[DFT-LDA] Al2SSe2 [Cc], -1% biaxial strain parallel to (010): strain energy per atom = 1.214 meV/atom, mean in-plane normal stress in the tension-positive convention = -0.802 GPa
[DFT (PBEsol)] PtK2S2 [Immm]: formation energy = -1.0 eV per atom
[PBEsol+DMFT] PbNbO3 [Pm-3m]: long-time d-shell moment in the paramagnet (maximum over sites) = 0.179 Bohr magnetons, maximum instantaneous local moment of a d shell = 1.489 Bohr magnetons, quasiparticle mass enhancement factor m*/mb = 1.187
[DFT-LDA] ZrTa2C [Cmmm] (remark: without LO-TO splitting): highest-frequency Γ mode without LO–TO splitting = 756 cm^-1
[PBEsol+SOC] AcCuF6 [C2/m], at 10 GPa: magnetic moment per atom = 0.0 μB per atom
[DFT (PBEsol)] SrGeAs2O8 [C2/m], with the lattice vectors of BaGeAs2O8 (remark: without LO-TO splitting): highest-frequency Γ mode without LO–TO splitting = 889 cm^-1
[PET-MAD-S 1.6 (machine-learned potential)] GaYO3 [R32] (remark: without LO-TO splitting): highest-frequency Γ mode without LO–TO splitting = 643 cm^-1
[DFT (PBEsol)] Ga2InB2P5 [R3m]: single-crystal elastic constant C44 = 51.96 GPa, polycrystalline Poisson's ratio ν (Hill average) = 0.258, estimated Vickers hardness (empirical correlation) = 8.237 GPa, longitudinal sound velocity vl (polycrystalline) = 6.386 km s⁻¹, isotropic aggregate VS = 3.648 km s⁻¹, ΘD (elastic) = 465.3 K
[Hartree-Fock] CdMgSi2Sb2As2 [C2]: average volume per atom = 28 Å^3/atom
[hybrid DFT (HSE06)] PdLaP [P6_3/mmc] (remark: without LO-TO splitting): highest-frequency Γ mode without LO–TO splitting = 276 cm^-1
[DFT (r2SCAN)] Sn2YLi [I4/mmm]: bulk resistivity × MFP, basal plane = 17.76 10⁻¹⁶ Ω m², product of resistivity and electron mean free path along the c direction = 26.19 10⁻¹⁶ Ω m²
[hybrid DFT (HSE06)] Zr2Si2TeSe [P4mm]: single-crystal elastic constant C33 = 45.62 GPa, single-crystal elastic constant C44 = 56.05 GPa, polycrystalline Poisson's ratio ν (Hill average) = 0.161, longitudinal sound velocity vl (polycrystalline) = 4.776 km s⁻¹, isotropic aggregate VS = 3.036 km s⁻¹, ΘD (elastic) = 364.3 K